Simulation summary

Sn segregant at the Σ3 (111)[1$\bar{1}$0] STGB in bcc Mo (one solute atom per 0.69 nm²) was studied in DFT (PBEsol) (remark: the same calculation in r2SCAN missed its lab check), where its min E$_{seg}$ vs. substitutional solute in bulk Mo (E$_{seg}$ < 0: segregation favored) equals -0.99 eV.